DFT results

crystal	space group	case	functional	remark	result
MgHg4S5	I-4	-1.5% uniaxial strain along [110]	r2SCAN meta-GGA	-	energy relative to the unstrained structure 0.621 meV atom⁻¹; σ_uniaxial (tensile > 0) -0.487 GPa
rhombohedral MgZnO2	#160	(0001) biaxial strain, ε = -2.4%	RPBE	-	energy relative to the unstrained structure 11.22 meV atom⁻¹; average in-plane stress (σxx + σyy)/2 (tensile > 0) -5.913 GPa
orthorhombic CoFe	#35	(010) biaxial strain, ε = +1.5%	GGA-PBEsol	doubtful	energy relative to the unstrained structure 5.793 meV atom⁻¹
Co2Pd2SiGe	P3m1	-2.25% uniaxial strain along [0001]	PET-OMat-S (machine-learned potential)	doubtful: it relaxed to a cell whose proportions differ from the given one's by over 8%	energy relative to the unstrained structure 0.617 meV atom⁻¹; σ_uniaxial (tensile > 0) -0.465 GPa
monoclinic Ba3Cd2As4	#12	(100) biaxial strain, ε = -0.5%	GGA-PBE	-	energy relative to the unstrained structure 0.447 meV atom⁻¹; average in-plane stress (σxx + σyy)/2 (tensile > 0) -0.433 GPa
3C-SiC	#216	(111) in-plane biaxial strain of +1%, no out-of-plane cell relaxation	GGA-PBEsol	-	energy relative to the unstrained structure 3.760 meV atom⁻¹; average in-plane stress (σxx + σyy)/2 (tensile > 0) 5.777 GPa
rhombohedral CdSiN2	#160	(0001) biaxial strain, ε = +0.5%	r2SCAN meta-GGA	-	energy relative to the unstrained structure 0.499 meV atom⁻¹; average in-plane stress (σxx + σyy)/2 (tensile > 0) 1.419 GPa
rhombohedral Li2TaNbO6	#148	uniaxial [0001] strain of -3.6%	SevenNet-0 (machine-learned potential)	-	energy relative to the unstrained structure 7.840 meV atom⁻¹; σ_uniaxial (tensile > 0) -6.158 GPa
ScInN2	R-3m	-0.8% biaxial strain in the (0001) plane	GGA-PBE	-	energy relative to the unstrained structure 2.047 meV atom⁻¹; average in-plane stress (σxx + σyy)/2 (tensile > 0) -3.368 GPa
orthorhombic HfZrTi2O8	#44	(001) biaxial strain, ε = -0.8%	MACE-MPA-0 (machine-learned potential)	-	energy relative to the unstrained structure 1.509 meV atom⁻¹; average in-plane stress (σxx + σyy)/2 (tensile > 0) -2.592 GPa
cubic KTaO3	#221	uniaxial [111] strain of -3%	rVV10	-	energy relative to the unstrained structure 9.631 meV atom⁻¹; σ_uniaxial (tensile > 0) -7.761 GPa
cubic GdRu2	#227	(001) biaxial strain, ε = -2.4%	PET-OMat-S (machine-learned potential)	-	energy relative to the unstrained structure 2.001 meV atom⁻¹; average in-plane stress (σxx + σyy)/2 (tensile > 0) -0.890 GPa
B2 CoGa	Pm-3m	+3% biaxial strain in the (110) plane	SevenNet-0 (machine-learned potential)	-	energy relative to the unstrained structure 16.58 meV atom⁻¹; average in-plane stress (σxx + σyy)/2 (tensile > 0) 6.705 GPa
monoclinic ThTi2O6	#12	uniaxial [001] strain of +2%	SevenNet-l3i5 (machine-learned potential)	-	energy relative to the unstrained structure 3.303 meV atom⁻¹; σ_uniaxial (tensile > 0) 3.949 GPa
tetragonal Hf2SnSiO8	#119	(001) biaxial strain, ε = +3%	SevenNet-l3i5 (machine-learned potential)	-	energy relative to the unstrained structure 21.39 meV atom⁻¹; average in-plane stress (σxx + σyy)/2 (tensile > 0) 8.827 GPa
TaNb3O8	C2/m	+2% uniaxial strain along [100]	MACE-MPA-0 (machine-learned potential)	-	energy relative to the unstrained structure 2.078 meV atom⁻¹; σ_uniaxial (tensile > 0) 2.840 GPa
trigonal GaAlP2	#156	uniaxial [0001] strain of +0.8%	PET-MAD-S 1.6 (machine-learned potential)	-	energy relative to the unstrained structure 0.644 meV atom⁻¹; σ_uniaxial (tensile > 0) 1.293 GPa
cubic PtNiSi	#216	(110) biaxial strain, ε = -3%	SevenNet-0 (machine-learned potential)	-	energy relative to the unstrained structure 15.08 meV atom⁻¹; average in-plane stress (σxx + σyy)/2 (tensile > 0) -6.241 GPa
orthorhombic Cd4SeTe3	#25	(100) biaxial strain, ε = -4.5%	PET-OMat-S+D3(BJ) (machine-learned potential)	-	energy relative to the unstrained structure 25.47 meV atom⁻¹; average in-plane stress (σxx + σyy)/2 (tensile > 0) -2.653 GPa
Co2PtNi2	R3m	+3.6% biaxial strain in the (11-20) plane	SevenNet-l3i5 (machine-learned potential)	-	energy relative to the unstrained structure 24.61 meV atom⁻¹; average in-plane stress (σxx + σyy)/2 (tensile > 0) 9.302 GPa
hexagonal Ru5Ir	#187	uniaxial [1-100] strain of +1.6%	GGA-PBEsol	-	energy relative to the unstrained structure 5.216 meV atom⁻¹; σ_uniaxial (tensile > 0) 8.284 GPa
CuPt-ordered InGaAs2	-	(0001) biaxial strain, ε = +4.5%	PBE+D3(BJ)	-	energy relative to the unstrained structure 37.24 meV atom⁻¹; average in-plane stress (σxx + σyy)/2 (tensile > 0) 4.802 GPa
wurtzite MgO	-	uniaxial [1-100] strain of -2.4%	GGA-PBEsol	-	energy relative to the unstrained structure 2.362 meV atom⁻¹; σ_uniaxial (tensile > 0) -2.601 GPa
Sr3ZrTi2O9	P4/mmm	-1% biaxial strain in the (110) plane	r2SCAN meta-GGA	-	energy relative to the unstrained structure 3.171 meV atom⁻¹; average in-plane stress (σxx + σyy)/2 (tensile > 0) -3.753 GPa
Zn3S2Te	P3m1	+1% biaxial strain in the (0001) plane	Stillinger-Weber (force field)	-	energy relative to the unstrained structure 2.931 meV atom⁻¹; average in-plane stress (σxx + σyy)/2 (tensile > 0) 2.018 GPa
GeAsSe	-	sheet, in-plane strain: +3%, biaxial	GGA-PBEsol	-	energy relative to the unstrained structure 11.94 meV atom⁻¹; mean normal membrane stress (tension positive) 1.483 N/m
monoclinic Co4B3	#15	uniaxial [100] strain of -0.5%	PET-OMat-S (machine-learned potential)	-	energy relative to the unstrained structure 0.227 meV atom⁻¹; σ_uniaxial (tensile > 0) -1.771 GPa
cubic In4SbAs3	#215	(001) biaxial strain, ε = +2%	GGA-PBEsol	-	energy relative to the unstrained structure 4.104 meV atom⁻¹; average in-plane stress (σxx + σyy)/2 (tensile > 0) 1.266 GPa
trigonal Si3Ge2Sn	#156	(0001) biaxial strain, ε = +1.2%	GFN1-xTB (tight binding)	-	energy relative to the unstrained structure 2.855 meV atom⁻¹; average in-plane stress (σxx + σyy)/2 (tensile > 0) 1.547 GPa
KNbO3	P4mm	-1.5% uniaxial strain along [110]	WC	-	energy relative to the unstrained structure 2.378 meV atom⁻¹; σ_uniaxial (tensile > 0) -3.992 GPa
monoclinic InCu7O4	#10	uniaxial [001] strain of -3%	SevenNet-0+D3(BJ) (machine-learned potential)	doubtful: it relaxed to a cell whose proportions differ from the given one's by over 8%	energy relative to the unstrained structure 2.399 meV atom⁻¹; σ_uniaxial (tensile > 0) -1.854 GPa
trigonal MgZn3O4	#156	(0001) biaxial strain, ε = +3%	rigid-ion Morse (force field)	-	energy relative to the unstrained structure 8.215 meV atom⁻¹; average in-plane stress (σxx + σyy)/2 (tensile > 0) 2.434 GPa